Calculated properties

When B20 rhodium silicide (P2$_1$3, #198) ((110) top surface, current along [001], single crystal with fully diffuse surfaces) is calculated with r2SCAN + a Boltzmann size-effect model (remark: not checked against measurements; its bulk resistivity comes from a calculation that missed its lab check; leaves out conduction by topological surface states), the ρ(295 K) of a square wire, w = h = 5 nm is 219 μΩ-cm, the ρ(295 K) of a square wire, w = h = 10 nm is 148 μΩ-cm and the ρ(295 K) of a square wire, w = h = 20 nm is 108 μΩ-cm.
When TiPt$_8$ (I4/mmm, #139) ((110) top surface, current along [001], single crystal with fully diffuse surfaces) is calculated with r2SCAN + a Boltzmann size-effect model (remark: not checked against measurements; its bulk resistivity comes from a calculation that missed its lab check), the ρ(295 K) of a square wire, w = h = 5 nm is 26.2 μΩ-cm, the ρ(295 K) of a square wire, w = h = 10 nm is 19.0 μΩ-cm and the ρ(295 K) of a square wire, w = h = 20 nm is 15.0 μΩ-cm.
We ran r2SCAN + a Boltzmann size-effect model on iridium oxide (P4$_2$/mnm, #136) ((100) top surface, current along [001], single crystal with fully diffuse surfaces) (remark: not checked against measurements; its bulk resistivity comes from a calculation that missed its lab check) and found that its ρ(295 K) of a square wire, w = h = 5 nm is 48.3 μΩ-cm, its ρ(295 K) of a square wire, w = h = 10 nm is 30.0 μΩ-cm and its ρ(295 K) of a square wire, w = h = 20 nm is 20.9 μΩ-cm.
We ran r2SCAN + a Boltzmann size-effect model on AlB2-type TaB2 (P6/mmm) ((0001) top surface, current along [11-20], single crystal with fully diffuse surfaces) (remark: not checked against measurements; its bulk resistivity comes from a calculation that missed its lab check) and found that its ρ(295 K) of a square wire, w = h = 5 nm is 22.9 μΩ-cm, its ρ(295 K) of a square wire, w = h = 10 nm is 17.2 μΩ-cm and its ρ(295 K) of a square wire, w = h = 20 nm is 14.4 μΩ-cm.